At the HSE06 level, a neutral O interstitial defect in trigonal Ac2 Br1 H2 P1 [P3̄m1, No. 164] (supercell of 24 atoms) shows a calculated widest band gap in the vicinity of the Fermi level of 2.232 eV and a calculated energy gap between occupied and unoccupied states of 2.232 eV.
At the r²SCAN+D3(BJ) level, rhombohedral As2 S1 Se2 [R3̄m, No. 166] shows an E_form of -0.12 eV/atom.
According to PBEsol, cubic Bi1 N1 Sr3 [Pm3̄m, No. 221] has a polycrystalline longitudinal sound velocity of 4.171 km/s, a transverse wave speed c_T in a polycrystalline solid of 2.621 km/s and a Debye temperature derived from elastic moduli of 283.6 K.
According to HSE06, rhombohedral Ag1 Cu3 Ni2 Sn2 [R3̄m, No. 166] (remark: doubtful: it includes the strain energy of another functional's geometry) has an E_form of -0.07 eV/atom.
At the r²SCAN+rVV10 level, a sheet of monoclinic H1 Se2 Y1 [P2₁/m, No. 11] (number of layers: 1) shows an ionization potential (IP) of 6.25 eV.
According to HISS, the (100) surface of AlBP2 [Pmn21] (5.2 Å film) (remark: doubtful: it includes the strain energy of another functional's geometry) has a surface energy per unit area of 0.96 J m-2.
At the PET-OMat-S+D3(BJ) (machine-learned potential) level, a sheet of monoclinic Hf1 Se10 Zr4 [C2/m, No. 12] (number of layers: 1) shows an E_form of -1.23 eV/atom.
At the r²SCAN+D3(BJ) level, a sheet of orthorhombic Pd1 Ta1 Te5 [Cmcm, No. 63] (2-layer) shows a mean nearest-neighbour distance of 2.731 Å, a geometric thickness (center to center of the outermost atoms) of 11.27 Å and an avg. interlayer spacing of 6.740 Å.